Nb2MoGe6 [C222] was studied in DFT-r2SCAN, where its formation energy equals -0.2 eV per atom.

Within DFT-HSE06, CuAg3Zn2Si2S8 [P1] is found to have a formation energy of -0.6 eV per atom.

Within r2SCAN+rVV10, orthorhombic CrRh₅V₂ [Amm2] (remark: not the ground state) is found to have a formation energy of -0.3 eV per atom.

Within r2SCAN+D3(BJ), monoclinic Hf₃S₂Se₁₀Zr₃ [Cm] is found to have a formation energy of -1.6 eV per atom.

Within DFT-PBEsol, tetragonal P₂S₆Th [P4₂/m] is found to have a formation energy of -0.9 eV per atom.

Within DFT-HSE06, Pb6Cd2TeSSe6 [I4mm] is found to have a formation energy of -0.5 eV per atom.

Within PET-OMat-S (machine-learned potential), tetragonal AlCo₂Zr₂ [P4/mbm] is found to have a formation energy of -0.4 eV per atom.

monoclinic B₂Ba₂CaS₆ [C2/m] was studied in DFT (LDA) (remark: doubtful: it includes the strain energy of another functional's geometry), where its formation energy equals -1.5 eV per atom.

RuSn [Pm-3m] was studied in vdW-DF3-opt1 (remark: doubtful: it includes the strain energy of another functional's geometry), where its formation energy equals -0.1 eV per atom.

Within optPBE-vdW, monoclinic C₂CuNiS₄Sb₄ [Cm] (remark: doubtful: it includes the strain energy of another functional's geometry) is found to have a formation energy of 0.3 eV per atom.

Within DFT-r2SCAN, hexagonal Co₅Ge₃ [P6₃/mcm] is found to have a formation energy of 0.0 eV per atom.

Within DFT-r2SCAN, YZr2N3 [P-3m1] is found to have a formation energy of -2.0 eV per atom.

tetragonal Pd₂Y₃ [P4/mbm] was studied in SevenNet-l3i5 (machine-learned potential), where its formation energy equals -0.7 eV per atom.

Within DFT-r2SCAN, tetragonal AlV₃W₂ [P4/mmm] is found to have a formation energy of -0.1 eV per atom.

Within optPBE-vdW, orthorhombic Co₂Ge₂Ru₄Si [Amm2] is found to have a formation energy of -0.1 eV per atom.

Si3GeS8 [I-42m] was studied in r2SCAN+D3(BJ), where its formation energy equals -0.7 eV per atom.

Within DFT-PBEsol, TaPd5Zn4 [P4/mmm] is found to have a formation energy of -0.5 eV per atom.

monoclinic F₈Ge₂Sn [C2/m] was studied in DFT (LDA) (remark: doubtful: it includes the strain energy of another functional's geometry), where its formation energy equals -2.5 eV per atom.

orthorhombic PtSn₄ [Ccce] was studied in DFT-r2SCAN, where its formation energy equals -0.2 eV per atom.

Within DFT-r2SCAN, monoclinic Al₅As₄Ga₃Sb₄ [Cm] is found to have a formation energy of -0.2 eV per atom.

monoclinic AsHgSbSn₃ [P2₁/m] was studied in MACE-MPA-0 (machine-learned potential), where its formation energy equals 0.0 eV per atom.

monoclinic PtS₈Se₂Sn₄ [Cm] was studied in PET-MAD-S 1.6+D3(BJ) (machine-learned potential), where its formation energy equals -0.6 eV per atom.

orthorhombic B₂Ni₃Pd [Fmm2] was studied in PET-OMat-S (machine-learned potential), where its formation energy equals -0.2 eV per atom.

rhombohedral CoMo₂NiSi₂ [R3m] was studied in DFT-HSE06 (remark: doubtful: it includes the strain energy of another functional's geometry), where its formation energy equals 0.1 eV per atom.